Relaxed structures from a DFT study of interstitial Pt in GaAlSb2 (P-4m2)

They can include metastable forms and reference structures, such as a clean host or a free molecule. Learned potentials proposed many of the starting structures, and made any amorphous part.

A periodic cell (Al12Ga12PtSb24, charge -1, atomic moments summing to 0.5 μB), relaxed in r2SCAN+rVV10 with forces of up to 0.14 eV/Å left:
49
Lattice="-4.3383 -8.6766 -6.1288 4.3383 -8.6766 6.1288 -8.6766 4.3383 6.1288" pbc="T T T"
Al -6.467 -6.534 -3.062
Sb -2.118 -13.045 -1.57
Sb -2.104 -4.373 -1.561
Sb -6.484 -8.717 -1.535
Sb -2.146 -8.714 -1.512
Sb -6.476 -4.363 -1.545
Ga -8.68 -4.414 -0.063
Ga -4.275 -13.032 -0.036
Ga -8.617 -8.719 0.042
Ga -4.322 -8.72 0.003
Ga -4.278 -4.409 -0.045
Sb 0.024 -15.227 1.518
Sb -4.346 -10.889 1.501
Sb 0.022 -10.891 1.523
Sb -4.318 -6.551 1.502
Sb 0.034 -6.554 1.522
Sb -8.627 -6.526 1.513
Sb -8.707 -2.297 1.484
Sb -4.269 -2.309 1.539
Sb 0.042 -2.187 1.523
Al -2.164 -10.892 3.018
Al -10.794 -6.523 3.047
Al -2.141 -6.541 3.023
Al -6.475 -2.166 3.009
Al -6.506 -10.913 3.068
Al 2.156 -10.809 3.126
Al 2.184 -6.602 3.102
Al -6.478 -6.522 3.071
Al -10.823 -2.218 3.061
Al -2.108 -2.214 3.067
Sb -2.209 -8.713 4.515
Sb -6.557 -13.073 4.601
Sb -6.512 -8.721 4.572
Sb -2.122 -4.387 4.583
Sb -6.507 -4.335 4.567
Sb 1.995 -8.697 4.738
Sb -6.471 -0.037 4.68
Ga -8.653 -8.716 6.131
Ga -4.344 -8.71 6.089
Ga 4.271 -8.709 6.11
Ga -8.644 -4.386 6.136
Ga -4.318 -4.333 6.066
Ga -8.645 -0.035 6.161
Ga -0.328 -8.715 6.381
Sb -4.419 -6.449 7.626
Sb 0.034 -6.448 7.685
Sb -4.327 -2.23 7.659
Pt -2.724 -8.673 8.032
Al -2.177 -6.541 9.169

A periodic cell (Al12Ga12PtSb24, charge -2), relaxed in r2SCAN+rVV10:
49
Lattice="-4.3383 -8.6766 -6.1288 4.3383 -8.6766 6.1288 -8.6766 4.3383 6.1288" pbc="T T T"
Al -2.187 -10.862 -3.073
Al -2.284 -6.468 -3.041
Al -5.663 -6.522 -2.478
Sb -2.224 -13.006 -1.519
Sb -6.602 -8.817 -1.517
Sb -2.059 -8.747 -1.524
Sb -6.65 -4.255 -1.484
Sb -2.116 -4.202 -1.487
Pt -3.68 -6.509 -1.025
Ga -4.411 -8.698 -0.051
Ga -4.457 -4.343 -0.016
Ga 0.014 -4.303 0.034
Ga 0.022 -8.715 0.08
Ga -8.773 -4.29 0.064
Ga -4.298 -13.107 0.186
Sb 0.039 -15.198 1.356
Sb -8.687 -6.515 1.526
Sb -0.024 -6.499 1.542
Sb -0.014 -2.128 1.536
Sb -0.003 -10.906 1.564
Sb -4.308 -10.828 1.552
Sb -4.331 -2.217 1.573
Sb -8.711 -2.149 1.618
Sb -4.333 -6.535 1.708
Al -6.479 -10.844 3.095
Al -2.176 -10.804 3.117
Al -6.542 -6.492 3.114
Al 2.142 -6.506 3.098
Al -2.171 -2.254 3.091
Al -6.498 -2.182 3.112
Al -2.146 -6.512 3.175
Sb -6.541 -13.05 4.585
Sb -6.494 -8.664 4.621
Sb 2.071 -8.684 4.599
Sb -6.518 0.004 4.619
Sb -2.116 -8.677 4.692
Sb -6.498 -4.339 4.669
Sb -2.081 -4.347 4.694
Ga -8.701 -8.672 6.065
Ga -4.295 -4.329 6.146
Ga -4.322 -8.688 6.173
Ga -4.374 -0.032 6.16
Ga 0 -8.63 6.306
Sb -4.278 -6.495 7.668
Sb -4.343 -2.18 7.706
Sb 0.304 -6.539 7.888
Al -2.039 -6.529 9.149
Al -6.483 -6.475 9.173
Ga -4.399 -4.363 12.163

A periodic cell (Al12Ga12PtSb24, charge -1, atomic moments summing to 0.4 μB), relaxed in r2SCAN+rVV10:
49
Lattice="-4.3383 -8.6766 -6.1288 4.3383 -8.6766 6.1288 -8.6766 4.3383 6.1288" pbc="T T T"
Pt -5.485 -8.678 -3.848
Al -2.178 -10.844 -3.065
Al -6.495 -6.558 -3.067
Sb -2.17 -13.017 -1.552
Sb -2.241 -8.666 -1.551
Sb -2.178 -4.328 -1.588
Sb -6.48 -4.378 -1.542
Sb -6.562 -8.673 -1.332
Ga -4.323 -13.004 0.006
Ga -0.059 -8.676 -0.033
Ga -8.652 -4.336 -0.016
Ga -4.311 -4.34 -0.019
Ga -0.023 0.003 0.015
Ga -4.341 -8.67 0.081
Sb 0.058 -15.023 1.461
Sb -0.023 -10.818 1.494
Sb -8.677 -6.47 1.548
Sb -4.287 -6.469 1.542
Sb -0.003 -6.539 1.497
Sb 0.072 -2.327 1.456
Sb -8.659 -2.172 1.505
Sb -4.316 -2.206 1.523
Sb -4.315 -10.862 1.559
Al -6.472 -6.479 3.039
Al -10.839 -2.159 3.03
Al -6.485 -2.198 3.035
Al -6.509 -10.855 3.064
Al -2.151 -10.853 3.099
Al -2.132 -6.49 3.094
Al 2.147 -6.531 3.065
Al -2.14 -2.12 3.06
Sb -6.455 -8.656 4.546
Sb -6.498 -0.017 4.544
Sb -6.519 -13.009 4.627
Sb -2.122 -8.67 4.616
Sb 2.159 -8.683 4.605
Sb -6.527 -4.339 4.609
Sb -2.139 -4.296 4.588
Ga -8.644 -8.576 6.031
Ga -8.682 -0.104 6.028
Ga -4.307 -8.672 6.119
Ga -4.324 -4.343 6.101
Ga 0.034 -8.678 6.194
Ga -4.446 0.001 6.222
Sb -4.343 -6.5 7.635
Sb -0.006 -6.479 7.665
Sb -4.363 -2.21 7.67
Al -6.523 -6.484 9.156
Al -2.18 -6.486 9.19

A periodic cell (Al12Ga12PtSb24, charge +3, atomic moments summing to 0.5 μB), relaxed in r2SCAN+rVV10:
49
Lattice="-4.3383 -8.6766 -6.1288 4.3383 -8.6766 6.1288 -8.6766 4.3383 6.1288" pbc="T T T"
Al -6.553 -6.534 -3.164
Al -2.265 -6.499 -3.069
Sb -2.167 -12.987 -1.552
Sb -6.5 -8.653 -1.537
Sb -2.137 -8.676 -1.536
Sb -6.349 -4.435 -1.487
Sb -2.087 -4.34 -1.515
Ga -4.322 -8.659 -0.07
Ga -8.72 -4.361 -0.077
Ga -0.054 -12.97 0.005
Ga -8.632 -8.66 -0.004
Ga -0.016 -8.671 0.023
Ga -4.209 -4.344 0.04
Sb -4.375 -10.833 1.449
Sb -0.026 -15.172 1.47
Sb -8.648 -6.47 1.52
Sb -4.364 -6.54 1.505
Sb 0.027 -6.511 1.536
Sb -4.32 -2.168 1.533
Sb 0.005 -2.17 1.519
Sb -0.045 -10.835 1.597
Sb -8.651 -2.16 1.675
Al -6.491 -10.816 3.049
Al -2.278 -10.83 3.023
Al -10.841 -6.481 3.029
Al -2.195 -6.455 2.971
Al 2.158 -10.858 3.071
Al -6.503 -6.454 3.066
Al -6.435 -2.173 3.133
Al -2.156 -2.163 3.05
Sb -6.54 -13.002 4.565
Sb 2.213 -8.669 4.59
Sb -6.586 -8.641 4.588
Sb -2.048 -8.564 4.649
Sb -2.197 -4.343 4.601
Sb -6.458 0.016 4.638
Sb -6.51 -4.352 4.672
Pt -3.213 -10.85 5.363
Ga -4.413 -8.651 6.047
Ga -0.007 -4.322 6.049
Ga -4.329 -4.345 6.139
Ga -8.62 -0.007 6.138
Ga -8.669 4.317 6.113
Ga 0.107 -8.673 6.163
Sb -0.038 -6.455 7.616
Sb -4.337 -6.543 7.664
Sb -4.318 -2.159 7.655
Al -2.171 -6.532 9.188
Al -6.481 -2.155 9.186

A periodic cell (Al12Ga12PtSb24, charge +2, atomic moments summing to 1.1 μB), relaxed in r2SCAN+rVV10 with forces of up to 0.12 eV/Å left:
49
Lattice="-4.3383 -8.6766 -6.1288 4.3383 -8.6766 6.1288 -8.6766 4.3383 6.1288" pbc="T T T"
Al -2.234 -10.798 -3.157
Al -6.472 -6.521 -3.024
Sb -2.227 -8.681 -1.556
Sb -2.193 -4.336 -1.564
Sb -2.05 -12.933 -1.543
Sb -6.529 -8.692 -1.492
Sb -6.49 -4.342 -1.517
Ga -4.357 -8.693 -0.003
Ga -12.937 -4.351 0.011
Ga -8.661 -4.357 -0.019
Ga -4.326 -4.345 -0.02
Sb -0.054 -6.509 1.44
Sb -0.011 -15.196 1.505
Sb -4.342 -10.896 1.493
Sb -0.063 -10.817 1.454
Sb -8.695 -6.519 1.51
Sb -4.35 -6.513 1.51
Sb -8.697 -2.181 1.484
Sb -4.329 -2.155 1.483
Sb -0.054 -2.206 1.482
Al -6.53 -10.872 3.03
Al -2.19 -10.882 3.044
Al 2.081 -10.89 2.966
Al -6.522 -6.501 3.034
Al -2.176 -6.495 3.039
Al 2.071 -6.513 2.997
Al -10.856 -2.173 3.028
Al -6.526 -2.149 2.999
Al -2.195 -2.136 3.053
Sb -6.486 -8.685 4.549
Sb -2.217 -8.68 4.549
Sb -6.547 -4.316 4.545
Sb -6.473 -13.025 4.582
Sb 2.295 -8.758 4.579
Sb -2.265 -4.321 4.57
Sb -6.522 -0.003 4.561
Pt 1.063 -6.502 5.323
Ga -8.72 -4.328 6.039
Ga -8.595 -8.695 6.131
Ga -4.358 -8.704 6.089
Ga -0.067 -8.694 6.062
Ga -0.099 -4.353 6.061
Ga -4.425 -4.31 6.102
Ga -8.699 0 6.052
Ga -4.386 0.006 6.114
Sb -4.413 -6.505 7.577
Sb -4.386 -2.162 7.661
Sb -0.024 -6.539 7.797
Al -2.312 -6.505 9.168

A periodic cell (Al12Ga12PtSb24, charge +1, atomic moments summing to 0.6 μB), relaxed in r2SCAN+rVV10:
49
Lattice="-4.3383 -8.6766 -6.1288 4.3383 -8.6766 6.1288 -8.6766 4.3383 6.1288" pbc="T T T"
Al -2.224 -10.788 -3.073
Al -6.502 -6.447 -3.038
Sb -2.065 -13.104 -1.502
Sb -6.561 -8.622 -1.518
Sb -2.094 -8.521 -1.488
Sb -6.5 -4.313 -1.472
Sb -2.194 -4.318 -1.538
Pt -3.291 -10.823 -0.83
Ga -8.721 -8.62 0.01
Ga -4.392 -8.624 -0.022
Ga -8.682 -4.316 0.026
Ga -4.325 -4.319 0.023
Sb -0.031 -15.189 1.513
Sb -0.012 -10.814 1.525
Sb -0.04 -6.447 1.497
Sb -8.659 -2.139 1.527
Sb -4.306 -2.138 1.544
Sb -0.01 -2.135 1.475
Sb -8.707 -6.477 1.577
Sb -4.339 -6.501 1.552
Sb -4.345 -10.81 1.683
Al -10.87 -2.101 2.982
Al -6.602 -10.803 3.085
Al -2.123 -10.815 3.129
Al 2.158 -10.815 3.054
Al -6.517 -6.482 3.084
Al -2.168 -6.494 3.077
Al -6.488 -2.133 3.064
Al -2.13 -2.121 3.082
Sb -6.493 -12.981 4.603
Sb -6.477 -8.643 4.628
Sb -2.125 -8.634 4.64
Sb 2.162 -8.633 4.587
Sb -6.489 -4.301 4.602
Sb -2.189 -4.312 4.59
Sb -6.519 0.043 4.589
Ga -4.303 -8.647 6.134
Ga -4.335 -4.331 6.12
Ga -0.028 -4.335 6.101
Ga -8.693 0.041 6.081
Ga -8.612 -8.662 6.173
Ga 0.036 -8.632 6.152
Ga -8.618 -4.299 6.153
Sb -4.37 -2.142 7.616
Sb -4.341 -6.483 7.658
Sb 0.017 -6.45 7.676
Al -6.556 -2.17 9.109
Al -2.172 -6.46 9.186
Ga -4.34 -4.31 12.209

A periodic cell (Al12Ga12PtSb24, charge +1, atomic moments summing to 0.6 μB), relaxed in r2SCAN+rVV10 with forces of up to 0.12 eV/Å left:
49
Lattice="-4.3383 -8.6766 -6.1288 4.3383 -8.6766 6.1288 -8.6766 4.3383 6.1288" pbc="T T T"
Al -6.499 -6.509 -3.065
Sb -2.178 -13.021 -1.552
Sb -6.522 -8.678 -1.556
Sb -2.146 -8.671 -1.572
Sb -6.486 -4.344 -1.53
Sb -2.159 -4.348 -1.535
Ga -4.33 -8.698 -0.096
Ga -8.681 -4.309 -0.051
Ga -8.67 -8.657 -0.017
Ga -4.322 -4.424 -0.008
Ga -0.117 -13.053 0.102
Sb -4.316 -10.905 1.338
Sb 0.005 -15.24 1.536
Sb -4.334 -6.592 1.51
Sb -8.693 -6.475 1.473
Sb 0.032 -6.503 1.482
Sb -4.33 -2.276 1.543
Sb -8.664 -2.16 1.5
Sb 0.013 -2.183 1.499
Sb -0.037 -10.812 1.551
Al -6.464 -10.871 3.022
Al -10.838 -6.503 3.036
Al -6.533 -6.472 3.006
Al -2.139 -6.485 2.999
Al -10.817 -2.16 3.043
Al -2.144 -2.161 3.042
Al -2.222 -10.854 3.073
Al -6.513 -2.162 3.053
Pt -4.37 -9.692 3.774
Sb -6.512 -13.025 4.562
Sb 2.192 -8.685 4.578
Sb -6.671 -8.567 4.622
Sb -2.057 -8.556 4.65
Sb -6.515 -4.33 4.583
Sb -2.183 -4.329 4.569
Sb -6.495 -0.001 4.586
Ga -4.36 -8.67 6.127
Ga -0.017 -4.527 6.057
Ga -8.68 -4.348 6.102
Ga -4.344 -4.311 6.092
Ga -8.659 -0.002 6.101
Ga 0.099 -8.802 6.188
Sb -4.36 -6.476 7.613
Sb -4.306 -2.144 7.639
Sb 0.004 -6.593 7.665
Al -6.518 -6.528 9.176
Al -2.191 -6.53 9.163
Al -6.486 -2.184 9.164
Ga -4.321 -4.367 12.225

A periodic cell (Al12Ga12PtSb24), relaxed in r2SCAN+rVV10 with forces of up to 0.10 eV/Å left:
49
Lattice="-4.3383 -8.6766 -6.1288 4.3383 -8.6766 6.1288 -8.6766 4.3383 6.1288" pbc="T T T"
Al -6.522 -6.498 -3.074
Al -2.189 -6.496 -3.06
Al -2.17 -10.817 -3.022
Sb -6.508 -4.319 -1.551
Sb -2.173 -12.986 -1.501
Sb -6.51 -8.651 -1.517
Sb -2.161 -8.644 -1.506
Sb -2.203 -4.318 -1.538
Ga -0.015 -12.998 0.023
Ga -8.659 -8.655 0.018
Ga -4.336 -8.659 0.003
Ga 0 -8.643 0.017
Ga -8.651 -4.311 -0.001
Ga -4.361 -4.327 -0.015
Ga -0.046 -4.305 -0.003
Sb -0.003 -15.19 1.518
Sb -4.367 -10.825 1.524
Sb 0.002 -10.818 1.533
Sb -8.723 -6.479 1.508
Sb -4.368 -6.484 1.51
Sb 0.003 -6.461 1.513
Sb -8.739 -2.119 1.474
Sb -4.424 -2.146 1.488
Sb -0.073 -2.165 1.694
Al -6.585 -10.775 2.992
Al -6.549 -6.477 3.045
Al -2.189 -6.471 3.037
Al -6.605 -2.173 3.009
Al -2.183 -10.822 3.051
Al 2.145 -6.462 3.082
Al -2.322 -2.144 3.096
Sb -6.436 -12.889 4.569
Sb -6.567 -8.648 4.57
Sb -2.205 -8.646 4.567
Sb 2.102 -8.634 4.598
Sb -6.547 -4.312 4.577
Sb -2.203 -4.32 4.595
Sb -6.426 -0.043 4.567
Pt -7.703 2.222 5.256
Ga 4.253 -8.668 6.145
Ga -4.386 -8.637 6.065
Ga -0.061 -8.632 6.121
Ga -4.379 -4.341 6.094
Ga -0.027 -4.309 6.125
Sb -4.365 -6.496 7.614
Sb -0.025 -6.473 7.648
Sb -4.404 -2.172 7.618
Al -6.491 -6.475 9.211
Al -2.199 -6.467 9.161

A periodic cell (Al12Ga12PtSb24), relaxed in r2SCAN+rVV10 with forces of up to 0.20 eV/Å left:
49
Lattice="-4.3383 -8.6766 -6.1288 4.3383 -8.6766 6.1288 -8.6766 4.3383 6.1288" pbc="T T T"
Al -6.47 -6.426 -3.082
Al -2.188 -6.447 -3.043
Sb -2.12 -12.99 -1.562
Sb -2.143 -8.65 -1.556
Sb -2.111 -4.282 -1.551
Sb -6.48 -8.582 -1.523
Sb -6.472 -4.262 -1.541
Ga -8.674 -4.391 -0.064
Ga -4.285 -13.001 -0.034
Ga -4.302 -8.675 -0.017
Ga -4.286 -4.345 -0.043
Sb 0.026 -15.168 1.484
Sb -4.302 -10.845 1.481
Sb 0.048 -10.839 1.464
Sb -8.637 -6.523 1.489
Sb -4.293 -6.502 1.483
Sb 0.043 -6.473 1.484
Sb -8.764 -2.28 1.497
Sb -4.214 -2.231 1.524
Sb 0.053 -2.139 1.499
Al -6.47 -10.874 3.013
Al -2.121 -10.817 2.992
Al -10.797 -6.479 3.038
Al -6.464 -6.502 3.023
Al -2.127 -6.347 3.006
Al -6.501 -2.157 3.019
Al -2.073 -2.057 3.09
Sb -2.109 -8.587 4.401
Sb -6.489 -13.052 4.528
Sb -6.459 -8.699 4.532
Sb -6.492 -4.324 4.543
Sb 2.206 -8.665 4.57
Sb -2.136 -4.242 4.593
Sb -6.479 -0.002 4.563
Ga -8.629 -13.003 6.092
Ga -8.618 -8.672 6.079
Ga -4.319 -8.629 6.053
Ga 0.046 -8.642 6.087
Ga -8.645 -4.316 6.097
Ga -4.339 -4.301 6.082
Ga -8.618 0.033 6.109
Ga -4.332 0 6.106
Pt -2.198 -9.666 6.903
Sb -4.328 -6.472 7.581
Sb 0.055 -6.479 7.617
Sb -4.317 -2.162 7.62
Al -6.474 -6.472 9.146
Al -2.151 -6.542 9.111
Al -6.481 -2.146 9.175

A periodic cell (Al12Ga12PtSb24, charge -1, atomic moments summing to 0.5 μB), relaxed in r2SCAN+rVV10:
49
Lattice="-4.3383 -8.6766 -6.1288 4.3383 -8.6766 6.1288 -8.6766 4.3383 6.1288" pbc="T T T"
Al -2.184 -10.881 -3.057
Al -2.153 -6.56 -3.012
Sb -6.532 -8.347 -1.718
Sb -2.185 -13.075 -1.601
Sb -2.19 -8.734 -1.495
Sb -2.189 -4.386 -1.488
Sb -6.523 -4.207 -1.378
Ga -8.6 -8.657 -0.062
Ga -4.453 -8.643 -0.087
Ga -0.003 -13.089 0.042
Ga -0.015 -4.379 0.042
Ga -4.332 -4.355 0.083
Ga -8.694 -4.349 0.087
Pt -2.225 -12.4 1.161
Sb 0.085 -15.28 1.503
Sb -4.458 -10.763 1.506
Sb -8.697 -6.539 1.545
Sb -4.337 -6.542 1.53
Sb -0.026 -6.546 1.527
Sb -4.317 -2.167 1.548
Sb -0.018 -2.207 1.54
Sb 0.028 -10.801 1.57
Sb -8.686 -2.15 1.554
Al -2.184 -14.561 2.688
Al -6.562 -10.851 3.111
Al 2.185 -10.907 3.102
Al -2.24 -10.815 3.093
Al -6.51 -6.492 3.062
Al -2.184 -6.436 3.079
Al -6.5 -2.148 3.068
Al -2.167 -1.992 3.112
Sb -6.482 -13.041 4.607
Sb 2.175 -8.722 4.602
Sb -6.526 -8.648 4.61
Sb -2.202 -8.618 4.582
Sb -6.503 -4.322 4.595
Sb -2.175 -4.231 4.569
Sb -6.522 -0.011 4.646
Ga -0.032 -8.756 6.085
Ga -4.353 -8.667 6.132
Ga -8.679 -4.36 6.123
Ga -4.326 -4.33 6.122
Ga -8.657 4.258 6.119
Ga -0.062 -4.427 6.161
Sb -0.097 -6.629 7.616
Sb -4.343 -2.156 7.627
Sb -4.349 -6.502 7.652
Al -2.197 -6.544 9.216
Al -6.514 -2.237 9.164

A periodic cell (Al12Ga12PtSb24, charge -1, atomic moments summing to 0.5 μB), relaxed in r2SCAN+rVV10 with forces of up to 0.13 eV/Å left:
49
Lattice="-4.3383 -8.6766 -6.1288 4.3383 -8.6766 6.1288 -8.6766 4.3383 6.1288" pbc="T T T"
Al -6.538 -6.498 -3.074
Al -2.198 -6.49 -3.067
Sb -2.14 -12.94 -1.559
Sb -6.536 -8.674 -1.563
Sb -2.222 -8.662 -1.561
Sb -6.514 -4.328 -1.567
Sb -2.196 -4.312 -1.572
Ga -0.009 -12.948 -0.008
Ga -4.383 -8.731 -0.011
Ga -4.357 -4.371 -0.031
Ga -12.983 -4.293 0.042
Ga -8.676 -4.306 -0.035
Sb -4.397 -10.951 1.422
Sb -0.018 -6.466 1.378
Sb -0.021 -15.121 1.517
Sb -0.021 -10.784 1.505
Sb -8.673 -6.478 1.481
Sb -4.332 -6.548 1.476
Sb -8.71 -2.157 1.519
Sb -4.379 -2.201 1.479
Sb -0.01 -2.147 1.518
Al -2.243 -10.88 2.98
Al -6.523 -10.836 3.021
Al -10.839 -6.466 3.031
Al -6.498 -6.506 3.021
Al -2.169 -6.514 3.043
Al -6.532 -2.156 3.049
Al -2.212 -2.148 3.024
Al 2.103 -6.467 3.094
Pt -0.04 -7.189 4.098
Sb -2.261 -4.313 4.534
Sb -6.518 -12.982 4.592
Sb -2.303 -8.772 4.552
Sb -6.532 -8.669 4.569
Sb 2.261 -8.726 4.59
Sb -6.528 -4.342 4.559
Sb -6.512 0.034 4.565
Ga -0.042 -4.493 5.96
Ga -4.392 -8.655 6.142
Ga -0.024 -8.695 6.111
Ga -8.708 -4.317 6.055
Ga -4.378 -4.289 6.115
Ga -4.353 0.007 6.114
Ga -8.695 0.074 6.059
Sb -4.344 -6.474 7.62
Sb -0.024 -6.537 7.636
Sb -4.399 -2.146 7.66
Al -6.517 -6.495 9.152
Al -2.178 -6.471 9.184

A periodic cell (Al12Ga12PtSb24, charge -2), relaxed in r2SCAN+rVV10:
49
Lattice="-4.3383 -8.6766 -6.1288 4.3383 -8.6766 6.1288 -8.6766 4.3383 6.1288" pbc="T T T"
Al -6.463 -6.465 -3.165
Sb -2.153 -8.66 -1.585
Sb -6.433 -8.532 -1.57
Sb -2.179 -4.361 -1.618
Sb -6.58 -4.336 -1.607
Sb -2.134 -13.005 -1.536
Ga -4.374 -4.35 -0.171
Ga -4.303 -8.629 -0.051
Ga -4.296 -13.046 -0.003
Ga -0.07 -4.277 -0.013
Ga -8.643 -4.286 0.108
Sb -4.275 -2.166 1.275
Sb 0.011 -6.503 1.448
Sb 0.086 -15.163 1.465
Sb -4.34 -10.827 1.455
Sb 0.02 -10.847 1.502
Sb -8.642 -6.548 1.503
Sb -4.329 -6.457 1.455
Sb -0.004 -2.134 1.536
Sb -8.341 -2.19 1.685
Al -10.689 -2.178 2.945
Al -2.177 -10.837 3.017
Al -6.48 -6.586 3.021
Al -10.811 -6.509 3.038
Al -2.166 -6.516 2.976
Al -2.251 -2.118 2.997
Al -6.458 -10.838 3.094
Al -5.651 -2.177 3.567
Sb -2.201 -8.66 4.527
Sb 2.21 -8.652 4.542
Sb -6.574 -4.474 4.541
Sb -2.036 -4.396 4.52
Sb -6.423 -13 4.617
Sb -6.393 -8.68 4.623
Sb -6.622 0.091 4.573
Pt -3.658 -2.153 5.009
Ga 0 -8.66 5.98
Ga -4.381 -4.342 6.002
Ga -4.429 0.003 6.042
Ga -8.631 -13.012 6.091
Ga -8.609 -8.658 6.07
Ga -8.686 -4.36 6.085
Ga -4.267 -8.753 6.243
Sb 0.018 -6.56 7.612
Sb -4.277 -6.474 7.608
Sb -4.31 -2.185 7.755
Al -6.452 -6.495 9.147
Al -2.146 -6.456 9.177
Al -6.519 -2.141 9.165

A periodic cell (Al12Ga12PtSb24, charge -1, atomic moments summing to 0.5 μB), relaxed in r2SCAN+rVV10:
49
Lattice="-4.3383 -8.6766 -6.1288 4.3383 -8.6766 6.1288 -8.6766 4.3383 6.1288" pbc="T T T"
Al -6.448 -6.577 -3.081
Al -2.216 -6.568 -3.038
Pt -4.334 -7.618 -2.318
Sb -2.179 -13.033 -1.569
Sb -6.547 -4.38 -1.595
Sb -6.701 -8.8 -1.519
Sb -1.982 -8.785 -1.46
Sb -2.163 -4.361 -1.548
Ga -4.35 -8.708 -0.056
Ga -4.369 -4.394 -0.099
Ga -8.674 -4.354 -0.022
Ga -0.037 -4.261 0.023
Sb 0.018 -15.074 1.343
Sb -4.36 -10.889 1.465
Sb 0.023 -10.844 1.539
Sb -8.677 -6.506 1.523
Sb -4.334 -6.533 1.453
Sb 0.01 -6.444 1.55
Sb -4.383 -2.258 1.483
Sb -8.726 -2.208 1.532
Sb -0.01 -2.079 1.541
Al -6.5 -10.876 3.048
Al -2.197 -10.882 3.025
Al -2.194 -6.555 3.045
Al -6.469 -6.494 3.023
Al -2.217 -2.228 3.03
Al 2.157 -6.565 3.103
Al -10.841 -6.521 3.061
Al -6.533 -2.197 3.059
Sb -6.453 -8.662 4.523
Sb -6.496 -13.049 4.567
Sb -2.176 -8.727 4.575
Sb 2.148 -8.737 4.597
Sb -6.463 -4.356 4.609
Sb -2.14 -4.386 4.564
Sb -6.554 -0.025 4.609
Ga -8.641 -8.552 5.99
Ga -8.668 -12.963 6.082
Ga -4.333 -8.717 6.126
Ga -0.015 -8.747 6.128
Ga -4.29 -4.359 6.119
Ga 0.013 -4.403 6.11
Ga -8.536 -4.3 6.241
Ga -4.443 -0.033 6.216
Sb 0.047 -6.571 7.631
Sb -4.303 -6.535 7.631
Sb -4.365 -2.224 7.689
Al -2.126 -6.552 9.172
Al -6.469 -6.548 9.181

A periodic cell (Al24Ga24PtSb48), relaxed in r2SCAN+rVV10:
97
Lattice="8.6766 0 -12.2576 4.3383 13.0149 -6.1288 8.6766 4.3383 12.2576" pbc="T T T"
Sb 10.839 8.674 -13.791
Sb 10.675 12.956 -13.762
Ga 8.682 8.726 -12.262
Ga 13.012 8.674 -12.28
Ga 12.995 13.036 -12.251
Sb 8.681 2.225 -10.878
Sb 13.004 10.854 -10.773
Sb 13.012 6.521 -10.736
Sb 8.668 6.6 -10.68
Sb 8.669 10.874 -10.72
Sb 17.343 15.262 -10.7
Al 6.508 2.175 -9.186
Al 10.836 2.17 -9.172
Al 10.863 6.537 -9.175
Al 10.851 10.877 -9.199
Al 15.162 10.877 -9.209
Pt 8.663 1.15 -8.412
Sb 6.49 4.358 -7.66
Sb 10.857 4.361 -7.655
Sb 10.855 8.712 -7.653
Sb 15.169 8.711 -7.658
Sb 6.512 13.019 -7.672
Sb 15.162 13.039 -7.66
Sb 6.489 8.706 -7.626
Sb 10.839 13.034 -7.643
Ga 8.672 4.333 -6.153
Ga 4.339 4.397 -6.126
Ga 13.009 4.401 -6.121
Ga 4.326 8.734 -6.093
Ga 8.683 8.678 -6.137
Ga 13.012 8.725 -6.118
Ga 8.665 13.018 -6.125
Ga 17.334 13.025 -6.148
Ga 13.006 13.058 -6.118
Sb 8.661 2.188 -4.592
Sb 4.324 2.26 -4.557
Sb 4.335 6.55 -4.592
Sb 8.674 6.504 -4.62
Sb 13.013 6.561 -4.588
Sb 8.681 10.841 -4.618
Sb 4.329 10.911 -4.578
Sb 13.004 10.891 -4.594
Sb 17.344 10.865 -4.612
Sb 13.003 15.227 -4.594
Sb 17.329 15.186 -4.625
Al 6.514 6.511 -3.065
Al 10.831 6.536 -3.065
Al 15.184 6.541 -3.053
Al 6.522 10.83 -3.074
Al 19.513 10.849 -3.071
Al 10.833 10.873 -3.054
Al 15.179 10.877 -3.066
Al 15.179 15.212 -3.057
Al 19.487 15.172 -3.078
Al 6.508 2.194 -3.037
Al 10.822 2.206 -3.047
Sb 2.158 4.363 -1.507
Sb 6.502 4.361 -1.504
Sb 10.837 4.376 -1.511
Sb 15.172 4.357 -1.536
Sb 6.513 8.674 -1.526
Sb 10.844 8.703 -1.518
Sb 15.174 8.716 -1.516
Sb 6.646 12.948 -1.497
Sb 10.85 13.047 -1.515
Sb 15.188 13.042 -1.52
Ga 4.331 4.341 0.015
Ga 8.672 4.385 0.016
Ga 13.013 4.354 0
Ga 8.677 8.714 0.003
Ga 13.009 8.69 0.013
Ga 17.342 8.84 0.003
Ga 13.021 13.037 0
Ga 8.751 13.082 0.1
Sb 4.311 2.169 1.528
Sb 13.028 6.518 1.525
Sb 8.68 6.551 1.539
Sb 8.682 10.87 1.55
Sb 13.009 10.868 1.524
Sb 13.008 15.204 1.522
Al 6.484 2.197 3.065
Al 6.501 6.538 3.067
Al 10.858 6.531 3.069
Al 10.855 10.864 3.084
Al 15.156 10.881 3.091
Al 10.845 15.203 3.071
Al 15.175 15.186 3.065
Sb 6.49 4.368 4.606
Sb 10.825 4.367 4.619
Sb 10.847 8.695 4.617
Sb 10.845 13.039 4.617
Ga 8.651 4.361 6.132
Ga 8.664 8.703 6.119
Ga 12.92 4.419 6.237
Sb 8.662 6.535 7.648
Al 10.814 6.535 9.213
Ga 8.673 4.349 12.214
